Calculated properties

In at an Al site of the [001] Σ5 (310) symmetric tilt grain boundary in θ-CuAl2, solute on the roomiest Al site, 0.91 nm² of boundary per solute atom by DFT (r2SCAN) (remark: not checked against measurements) → solute segregation energy, referenced to a substitutional site in bulk CuAl2 (negative values favour segregation) -0.35 eV
amorphous multicomponent oxide with In, Ga and Zn cations in a mole ratio of 4:1:1, metal with a share of the trapped electrons at an O vacancy holding one H (charge -1; with two electrons trapped on metals) by LAK on r2SCAN geometries (remark: such values missed their lab check, which had only other elements; a learned potential made the glass; most sites may ionize in a larger cell; some sites aren't minima in HSE06; some sites include a lasting rearrangement of the glass; most sites are probably less stable than at charge +1) → mean magnitude of the nuclear quadrupole coupling constant C_Q of ¹¹⁵In over the 4 sites bonded to 4 O and 1 H 195 MHz, mean magnitude of the ¹¹⁵In quadrupolar coupling constant C_Q over the 4 sites coordinated by 5 O 206 MHz
(111) CdF2, ligand transfer F* + BCl3 → Cl* + BFCl2, which hands Cl to a top Cd atom (originally bonded to 7 F), 1.50 nm^2 surface supercell by r2SCAN+rVV10 (remark: not checked against measurements) → ΔE_ads before reaction (negative if bound) -1.62 eV, ΔE_rxn (separated reactants → separated products) -1.37 eV, ΔE from separated reactants to adsorbed products, prior to desorption -1.70 eV, product desorption energy 0.33 eV
monoclinic Ga2O3, Mg–Ge defect pair (Mg_Ga–Ge_Ga), most favourable atomic arrangement for each defect charge by HSEsol (remark: not checked against measurements) → relaxation volume (charge state +1, electron reservoir at the VBM) 3.5 Å3, defect relaxation volume in charge state +1 at EF = E_CBM 10.6 Å3
hydrogen loss from adsorbed Ti(CH3)Cl3 (Ti(CH3)Cl3* → Ti(CH2)Cl3* + H*) on the Si-terminated C54-TiSi2(111) slab carrying 8.8 preadsorbed CH3/nm², cell cross-section 1.36 nm^2 by harmonic transition-state theory on r2SCAN+rVV10//rev-vdW-DF2 (remark: the same calculation in rev-vdW-DF2 missed its lab check on clean surfaces' barriers; the surface itself rearranges; the layer rearranges into a higher form than its reference, and a lower one may exist; may include a further rebuilding of the surface; may be too fast, as any rise to the separated fragments isn't counted) → log10 γ (reaction probability per gas-phase collision with the surface, no blocking by the layer, 300 °C) -19.3
single Bi adatom on the Zr(0001) surface by transition-state theory on PBEsol (remark: the same calculation in r2SCAN+rVV10 missed its lab check on barriers) → per-path rate constant for hopping in the lowest-barrier direction at 25 °C 6.1e+10 s⁻¹
low-density amorphous SiO2, reaction Si-O + H2 → Si-H + H-O of one molecule with one Si-O bond, in the reactant complex for cleavage of one typical Si–O bond (length 1.61 Å, Si–O–Si angle 125°, Si center bound to 4 O, departing O to 2 Si) by r2SCAN+rVV10 (remark: the glass is a bond-switching model) → distance between the attacked Si and the leaving O 1.61 angstrom, Si(attacked)–H(attacking, from the molecule) distance 3.54 angstrom, distance between the attacking H of the molecule and the transferred H 0.74 angstrom, distance of the transferred hydrogen atom from the leaving oxygen atom 4.57 angstrom
homogeneous gas-phase protolytic reaction between WOF4 and CH3SH producing WO(CH3S)F3 and HF by PBE0-D3(BJ)//ωB97X-D3(BJ) (remark: the same calculation in ωB97M-V missed its lab check on transition metals' reaction enthalpies) → ΔrH(298 K) 43.0 kJ/mol
amorphous multicomponent oxide with In, Ga and Zn cations in a mole ratio of 5:1:6, O atom (bonded to 3 In; 2.93 Å from the defect) at an O vacancy holding one H (charge +1; as H on metal; the missing O was bonded to 1 In and 2 Zn; nearest metals Zn at 1.9 Å, Zn at 2.0 Å, In at 2.3 Å, Zn at 2.8 Å and Zn at 3.1 Å) by LAK on r2SCAN geometries (remark: such values missed their lab check; a learned potential made the glass; includes a lasting rearrangement of the glass) → ¹⁷O C_Q 5.00 MHz
sapphire (Al2O3), substitutional Ta on the Al site, charge -1, spin 3/2, about C3 symmetry, nucleus: Al with 6 O at 1.84 to 2.01 Å, 3.51 Å from the atom with the most spin, mean of 3 alike by r2SCAN on HSE06 geometries (remark: the isotropic part lacks core polarization) → ²⁷Al isotropic hyperfine coupling constant 8.37 MHz, ²⁷Al anisotropic hyperfine constant b (A∥ = a + 2b) 0.68 MHz
hydroxyl-covered monoclinic HfO2(-111) with OH densities of 2.3 nm⁻² (terminal) and 2.3 nm⁻² (bridging), surface O atom (bonded to 3 Hf, and to Ti of the adsorbate; 1.3 Å below the adsorbate-free surface's top heavy atom) beside the adsorbed product of the step O-Ti(OiPr)3* + H2O → O-Ti(OH)(OiPr)2* + iPrOH (earlier: Ti(OiPr)4 binds at O-H and loses OiPr as iPrOH), adsorbate coverage of 0.76 per nm² by HSE06 ΔSCF on r2SCAN+rVV10 geometries (remark: its lab check passed, but had no case like this; the product may have lower forms) → EB(O 1s) (adsorbate-free surface E_vac = 0, calibrated to one experimental line) 535.17 eV, ΔBE(O 1s) vs. the substrate peak -0.03 eV
thermal ALD Co from (EtCp)2Co and H2O on Co(0001) substrates, doses: 10 Pa for 2 s then 100 Pa for 10 s, with 5 s purges by a mean-field microkinetic model on rev-vdW-DF2 (worse than guessing on published processes) (remark: this model missed its lab check; may miss an oxide, with no Hubbard U; the model has no sink for the precursor's carbon, so any that stays limits growth; no sign that the precursor is stable; saturation is unsure, as dense layers rebuild the surface; rests on which adsorbates are assumed to crowd each other; the precursor may go on decomposing, so the real window may end far lower; the film may be impure) → ALD window upper limit (scan range 50–400 °C) 400 °C
a-Al2SiO5, reaction Al-O + HCl → Al-Cl + H-O of one molecule with one Al-O bond, site-averaged over 2 representative bonds by r2SCAN+rVV10 (remark: barely checked against measurements; a learned potential made the glass; probably about 0.2 eV too low, to judge by coupled cluster on molecules; the search is unsure in glasses with a metal; many such bonds gave no path; the molecule may have easier ways to react; at some sites the attacked bond doesn't fully break; at some sites a higher saddle may lie on the way) → barrier height ΔE‡ relative to the infinitely separated molecule and glass 3.03 eV
Mg,Nb co-doped antipolar orthorhombic Pbca ZrO2 with 3.12% Mg and 6.25% Nb on the cation sites, cell and ions relaxed to zero stress, single Zr29Nb2MgO64 SQS cell by DFT (PBEsol) (remark: not checked against measurements) → shortest cell edge in the pseudocubic setting 5.007 angstrom, intermediate-length cell edge in the pseudocubic setting 5.061 angstrom, longest edge of the pseudocubic cell 5.235 angstrom
thiophene adsorbed on Si(111), with one H on each top Si atom, coverage 0.87 × 10¹⁴ cm⁻², molecular state by r2SCAN+rVV10 (remark: not checked against measurements) → E_ads (negative for stable adsorption) -0.30 eV
hydroxylated monoclinic ZrO2(-111), with 2.3 terminal OH, 2.3 bridging OH and 2.3 H2O per nm², reaction O-H* + Zr(NMe2)4 → O-Zr(NMe2)3* + HNMe2 (first ligand exchange), 1.33 nm² cell by r2SCAN+rVV10 (remark: not checked against measurements; includes a rearrangement after desorption; other bonds change too) → desorption energy of the gaseous product -0.13 eV
adsorbate-free Ag(111) surface, ordered monolayer of the phosphonic acid C6H7O3P (R-PO(OH)2 → RPO3* + H2, R = phenyl), coverage 3.97 molecules nm⁻², 2 per surface cell by optB88-vdW on rev-vdW-DF2 geometries (remark: this kind of calculation missed its lab check; such changes were mostly too negative; noisy by about 0.05 eV) → work function shift relative to the uncoated surface 0.30 eV
amorphous In-Ga mixed oxide with a molar In-to-Ga ratio of 1:1, O atom (bonded to 3 Ga; 2.95 Å from the defect) at interstitial H (charge -1; as a hydroxyl; nearest metals In at 2.4 Å, Ga at 2.6 Å, In at 2.8 Å, Ga at 3.1 Å and Ga at 3.3 Å) by DFT (r2SCAN) (remark: such values missed their lab check; a learned potential made the glass; metals trap two of the electrons, and in HSE06 such forms are almost never as stable as charge +1; the sign means little, as η is near 1) → ¹⁷O C_Q 3.81 MHz, quadrupole asymmetry parameter η 0.98
amorphous In-Ga-Zn oxide (In:Ga:Zn = 3:1:1), O atom (bonded to 1 In and 2 Zn; 3.44 Å from the defect) at interstitial H (charge -1; as a hydroxyl; nearest metals Ga at 2.6 Å, Ga at 2.7 Å, In at 2.7 Å, In at 2.8 Å and In at 3.2 Å) by DFT (r2SCAN) (remark: not checked against measurements; a learned potential made the glass; metals trap two of the electrons, and in HSE06 such forms are almost never as stable as charge +1; without the cell's charged background, about 0.2 eV higher per unit of positive charge; with the core hole its sign may differ) → initial-state ΔBE(O 1s) vs. the O mean in the defect-free film -0.57 eV, initial-state O 1s core-level binding energy shift relative to the same atom in the defect-free structure 0.04 eV
Rh(CH2CHCH2)(CO)2 adsorbed on Rh(211) precovered with 1.9 CH2CHCH2 per nm², 1.07 nm² cell by rev-vdW-DF2 (remark: the layer rearranges into a higher form than its reference, and a lower one may exist) → shortest bond from adsorbate Rh to surface Rh 2.63 angstrom, d_min(C–Rh), adsorbate C to surface Rh 2.01 angstrom, carbon–carbon bond length in the adsorbate 1.46 angstrom, longest Rh-C bond length in the adsorbate 2.13 angstrom, C–O bond distance in the adsorbate 1.18 angstrom
HCl-assisted oxidation by H2O2 in water of the Si-Ge bond in a Si(GeH3)2(OH)-GeH3 cluster representing SiGe, 3 additional explicit water molecules, 1 M preassociated etchant, stepwise oxidation by ωB97M-V/C-PCM//B3LYP-D4 (remark: this method missed its lab check; the change with temperature is unreliable; a structure keeps a stray imaginary mode; ωB97M-V's barriers for Ge and SiGe are far above those from measured etch rates) → log10 of the Eyring rate constant per bond (s⁻¹) at 80 °C and 1 M preassociated etchant -3.5
amorphous Ga-Zn mixed oxide with a molar Ga-to-Zn ratio of 2:1, Zn atom (bonded to 4 O; 3.24 Å from the defect) at an O vacancy holding one H (charge +1; as H on metal; the missing O was bonded to 3 Ga; nearest metals Ga at 1.6 Å, Ga at 2.2 Å, Ga at 2.7 Å, Zn at 3.2 Å and Ga at 3.5 Å) by DFT (r2SCAN) (remark: such values missed their lab check; a learned potential made the glass) → ⁶⁷Zn quadrupolar coupling constant C_Q 13.3 MHz, quadrupole asymmetry parameter η 0.51
gaseous nPrOH, name: 1-propanol by G0W0@ωB97X-D3(BJ)//ωB97X-D3(BJ) (remark: not checked against measurements) → vertical ionization energy from occupied level 10 (counted from the HOMO, degenerate levels as one) 22.3 eV, vertical ionization energy from occupied level 11 (counted from the HOMO, degenerate levels as one) 25.0 eV, vertical ionization energy from occupied level 12 (counted from the HOMO, degenerate levels as one) 31.8 eV
the gas-phase protolysis SiH(CH3)(OH)2 + H2O → SiH(OH)3 + CH4 by ωB97M-V//ωB97X-D3(BJ) → Eckart tunneling correction factor for the highest transition state at 100 °C 4, Eckart tunneling correction factor for the highest transition state at 200 °C 2.2, Eckart tunneling correction factor for the highest transition state at 300 °C 1.7, Eckart tunneling correction factor for the highest transition state at 400 °C 1.4
W (Pm-3n), A15-type structure, fully relaxed shear deformation in the (011)[100] system by DFT (r2SCAN) → separation of the neighboring tungsten atoms pulled apart most when sheared to 17.5% strain 2.985 angstrom, separation of the neighboring tungsten atoms pulled apart most when sheared to 21% strain 3.018 angstrom, separation of the neighboring tungsten atoms pulled apart most when sheared to 24.5% strain 3.049 angstrom, separation of the neighboring tungsten atoms pulled apart most when sheared to 25.8% strain 3.060 angstrom, separation of the neighboring tungsten atoms pulled apart most when sheared to 28% strain 3.078 angstrom, separation of the neighboring tungsten atoms pulled apart most when sheared to 31.5% strain 3.109 angstrom
one H2 molecule on a suspended 1H-MoS2 monolayer with a MoS₆ vacancy (one Mo plus its six S neighbours), activated complex for permeation by RPBE-D3(0) on r2SCAN+rVV10 geometries (remark: the gas bonds to the opening on its way, and may stay there; the molecule splits and forms again on the way; the molecule can also react with the sheet) → total spin magnetic moment 4 μ_B
product complex of the gas-phase protolysis Mo(N(CH3)2)4 + (CH3)2NNH2 → Mo(CH3N(CH3)NH)(N(CH3)2)3 + HN(CH3)2, 2S+1 = 1 by PW6B95-D3(BJ)//ωB97X-D3(BJ) (remark: not checked against measurements) → enthalpy at 298 K with respect to the infinitely separated reactants -48.3 kJ/mol
gaseous Nb(iPr)F4, name: tetrafluoro(isopropyl)niobium by ωB97X-D3(BJ) → zero-point energy 2.795 eV
parallel bilayer of H-WTe2 on GaS in AbbA CaC stacking, stacking written from the bottom layer up, anion sites capitalized, lattice mismatch fully accommodated by strain by HSE06 on r2SCAN+rVV10 geometries (remark: not checked against measurements) → calculated band gap 1.4 eV
homogeneous gas-phase protolytic reaction between Ti(NH2)2F2 and NH3 producing Ti(NH2)3F and HF by CCSD(T)//ωB97X-D3(BJ) (remark: the same calculation in ωB97M-V missed its lab check on transition metals' reaction enthalpies) → ΔrH(298 K) 94.4 kJ/mol
abstraction reaction GeH4 + CF3 → GeH3 + CHF3 in the gas phase by transition-state theory with Eckart tunneling on CCSD(T)//ωB97X-D3(BJ) (remark: this method's rates of abstraction were about tenfold off measurements; its basis overbinds saddles with such heavy atoms, so the barrier is probably too low) → base-10 logarithm of the limiting high-pressure rate constant k∞ in cm³ molecule⁻¹ s⁻¹ at 100 °C -14.7, base-10 logarithm of the limiting high-pressure rate constant k∞ in cm³ molecule⁻¹ s⁻¹ at 200 °C -14.1, base-10 logarithm of the limiting high-pressure rate constant k∞ in cm³ molecule⁻¹ s⁻¹ at 300 °C -13.7, base-10 logarithm of the limiting high-pressure rate constant k∞ in cm³ molecule⁻¹ s⁻¹ at 400 °C -13.5
amorphous GeSe, reaction Ge-Se + H2O → Ge-OH + H-Se of one molecule with one Ge-Se bond, at one 2.4 Å bond picked for a low product, with the attacked Ge bonded to 4 Se, and the leaving Se to 2 Ge at an angle of 94° to the bond by transition-state theory on r2SCAN+rVV10 (remark: not checked against measurements; a learned potential made the glass; a higher saddle may lie on the way; no tunnelling or back reaction) → log10 prefactor (s⁻¹, incl. ZPE term, 900 °C) 12.3